Simulation summary

With B2GP-PLYP-D3(BJ)//ωB97X-D3(BJ), we obtain for the gas-phase dissociative ionization e⁻ + InMeEt → InEt⁺ + CH3 + 2 e⁻ (remark: not checked against measurements) an E_th (thermochemical, 0 K) of 7.93 eV. With r2SCAN-D4//ωB97X-D3(BJ), we obtain for dissociative ionization of gas-phase NOI by electron impact to give NI⁺ + O + 2e⁻ (remark: not checked against measurements) an E_th (thermochemical, 0 K) of 15.47 eV. Calculations on the reaction Mg(SH)2(g) + e⁻ → Mg(SH)(g) + SH⁺(g) + 2e⁻ with ωB97M-V//ωB97X-D3(BJ) (remark: not checked against measurements) yield an E_th (thermochemical, 0 K) of 14.01 eV. Calculations on the gas-phase dissociative electron attachment e⁻ + CF2=CH → C2HF + F⁻ (parent molecule: 2,2-difluorovinyl radical) with B2GP-PLYP-D3(BJ)//ωB97X-D3(BJ) (remark: not checked against measurements) yield an E_th (thermochemical, 0 K) of -0.74 eV. Calculations on the gas-phase dissociative ionization e⁻ + TaMe4 → TaMe3 + CH3⁺ + 2 e⁻ with CCSD(T)//ωB97X-D3(BJ) (remark: not checked against measurements; a structure keeps a stray imaginary mode; a ground state's spin is unsure) yield an E_th (thermochemical, 0 K) of 12.80 eV. With ωB97M-V//ωB97X-D3(BJ), we obtain for the gas-phase dissociative electron attachment e⁻ + Pd(allyl)F → Pd(allyl)⁻ (rearranged) + F (remark: not checked against measurements) an E_th (thermochemical, 0 K) of 3.52 eV. Calculations on the gas-phase ion-pair formation e⁻ + SiH3(CH2Ph) → SiH2(CH2Ph)⁺ (rearranged) + H⁻ + e⁻ with CCSD(T)//ωB97X-D3(BJ) (remark: not checked against measurements) yield an E_th (thermochemical, 0 K) of 9.62 eV. With PBE0-D3(BJ)//ωB97X-D3(BJ), we obtain for the gas-phase dissociative ionization e⁻ + ZnMe2(NCMe) → ZnMe(NCMe)⁺ + CH3 + 2 e⁻ (NCMe: acetonitrile) (remark: not checked against measurements) an E_th (thermochemical, 0 K) of 7.82 eV.